HF (Cmc2_1, #36) was studied in rev-vdW-DF2, where its calculated band gap equals 7.77 eV.
Within LDA, Pd8Ge3Si (Pmm2) (at 16 GPa) is found to have a calculated band gap of 0.00 eV.
Within SCAN, spinel V2LiO4 (uniaxially strained by -1.5% along [001]) is found to have a calculated band gap of 0.00 eV.
Within HSE06@PBE, ZnSiO3 (C2/m, #12) is found to have a calculated band gap of 4.37 eV.
A freestanding sheet of SnSSe (uniaxial strain of +0.75% in the sheet plane, transverse to the shortest primitive vector) was studied in GGA-PBE, where its calculated band gap equals 0.80 eV.
Within PBE0@PBE, Li2GeS3 (Cmc2_1, #36) is found to have a calculated band gap of 4.25 eV.
ordered Cd0.5Zn0.5S0.75Se0.25 (P3m1, #156) was studied in LDA, where its calculated band gap equals 0.94 eV.
InBN2 (P3m1, #156) was studied in optB88-vdW, where its calculated band gap equals 0.74 eV.